First-principles data

## cubic LaNi₂(100) grown on tetragonal MoO₂(001)
r2SCAN+rVV10 results
work of separation per unit area: 2.91 J/m^2
smallest cross-interface atomic separation: 2.26 Å
Φ(LaNi₂) − Φ(MoO₂): -1.49 eV

## Au(001) on Ta2O5(110) (B-type pentoxide structure)
r2SCAN+rVV10 results
film–substrate separation: 2.25 Å

## W(110) on B-ended MgB2(10−14) (aluminium diboride structure)
r2SCAN+rVV10 results
film–substrate separation: 1.34 Å

## ZrGe deposited on AlGaN₂(0001)
r2SCAN with HSE06 band edges results
remark: this method failed its lab check
Schottky barrier height for electrons: 0.56 eV
Schottky barrier height for holes: 3.62 eV